Calculated properties

r²SCAN+rVV10 run on SiMe3(NHSiMe3) adsorbed on amorphous Al2O3 with 7.2 OH per nm², adsorbed as the whole molecule, 0.45 per square nanometre (remark: one small patch, and a learned potential made the glass; the surface is metastable, as it has a lower form) finished: deformation energy of the surface = 0.09 eV, deformation energy of the adsorbate = 0.12 eV, interaction energy of the deformed adsorbate and surface = -1.29 eV, nonlocal dispersion term of the adsorption energy = -0.57 eV
r²SCAN+rVV10 run on N2 on trimethylsilylated α-cristobalite SiO2(101) (2.4 OSiMe3 and 2.4 OH per nm²), adsorbed as the whole molecule, 0.61 per square nanometre (remark: one of several forms of this termination) finished: deformation energy of the surface = 0.02 eV, deformation energy of the adsorbate = 0.00 eV, interaction energy of the deformed adsorbate and surface = -0.23 eV, nonlocal dispersion term of the adsorption energy = -0.13 eV, zero-point energy change on adsorption = 0.03 eV, highest harmonic wavenumber of the adsorbate = 2430 cm-1
r²SCAN+rVV10 run on N2H4 adsorbed on the clean, buckled-dimer Si(100)-p(2×2) surface, adsorbed as the whole molecule, 0.85 per square nanometre (remark: at best metastable, as a reacted form is lower in r2SCAN+rVV10) finished: deformation energy of the surface = 0.20 eV, deformation energy of the adsorbate = 0.14 eV, interaction energy of the deformed adsorbate and surface = -2.23 eV, nonlocal dispersion term of the adsorption energy = -0.17 eV, zero-point energy change on adsorption = 0.10 eV, highest harmonic wavenumber of the adsorbate = 3434 cm-1
r²SCAN+rVV10 run on HCl adsorbed on hydroxylated monoclinic HfO2(001), with 7.6 bridging OH per nm², coverage 0.95 per nm², intact (remark: at best metastable, as a reacted form is lower in r2SCAN+rVV10) finished: deformation energy of the surface = 0.10 eV, deformation energy of the adsorbate = 0.05 eV, interaction energy of the deformed adsorbate and surface = -0.55 eV, nonlocal dispersion term of the adsorption energy = -0.15 eV, zero-point energy change on adsorption = 0.06 eV, highest harmonic wavenumber of the adsorbate = 2170 cm-1
r²SCAN+rVV10 run on TiN(111) with 1 ML NH on the next N sites and adsorbed C2H4, adsorbed as the whole molecule, 1.08 per square nanometre (remark: an idealized termination) finished: deformation energy of the surface = 0.01 eV, deformation energy of the adsorbate = 0.00 eV, interaction energy of the deformed adsorbate and surface = -0.23 eV, nonlocal dispersion term of the adsorption energy = -0.15 eV, zero-point energy change on adsorption = 0.03 eV, highest harmonic wavenumber of the adsorbate = 3210 cm-1